First-principles data

Task: estimate the DFT-LDA result for the (110) facet of MgZrIrAl (F-43m) (4.5 Å thin film).
Answer: calculated band gap 0.0 eV

Task: estimate the hybrid DFT (HSE06) result for In3Ag5 (Amm2).
Answer: calculated band gap 0.0 eV

Q: What does DFT (r2SCAN) give for PtSe (Fm-3m)?
A: The density of states within about 0.4 eV of the Fermi level is 0.481 states/eV per atom, the shear modulus (Hill average) is 38.89 GPa, the Young's modulus (Hill average) is 107.1 GPa, the elastic constant C11 is 287.1 GPa, the elastic constant C12 is 74.51 GPa and the elastic constant C44 is 16.72 GPa.

Task: estimate the r²SCAN+SOC result for the (11-20) facet of Au2Sb (P63/mmc) (10.4 Å thin film).
Answer: work function 4.8 eV

Task: estimate the r²SCAN+rVV10 result for a neutral interstitial H atom (H_i) in MoCoNi2 (I4/mmm) (supercell of 36 atoms).
Answer: density of states within about 0.4 eV of the Fermi level 0.981 states/eV per atom

Q: What does HSEsol give for the (11-20) facet of MgZn3SSe3 (P3m1) (4.0 Å thin film)?
A: The ionization potential is 6.9 eV.

Q: What does hybrid DFT (HSE06) give for Nb substituting for Ti in Ti2Rh6B (Fm-3m) (1 in 8)?
A: The substitution energy is 0.6 eV.

Q: What does r²SCAN+D3(BJ) give for F substituting for C (FC) (next to 3 Al and 3 Zr) in Al4Zr2C5 (R-3m) (sublattice concentration 1/20)?
A: The substitution energy is -2.8 eV.

Q: What does DSH give for N substituting for S (NS) (site 3 of 4) in TiSn3S8 (P-3m1) (sublattice concentration 1/24)?
A: The calculated widest gap near the Fermi level is 1.668 eV, the calculated gap between filled and empty levels is 1.668 eV, the net spin moment of the cell is 1 μB and the largest spin moment on one atom is 0.645 μB.

Task: estimate the DFT-LDA result for the (11-20) facet of In5P3As2 (R-3m) (3.9 Å thin film).
Answer: work function 4.9 eV

Task: estimate the r²SCAN+SOC result for the (010) surface of In3Al2P5 (C2/m) (5.6 Å film) (remark: doubtful: it includes the strain energy of another functional's geometry).
Answer: surface energy 0.7 J/m²

Q: What does DFT (PBEsol) give for Se substituting for Te (SeTe) in SnTe2 (Pa-3) (sublattice concentration 1/16)?
A: The substitution energy is -0.4 eV.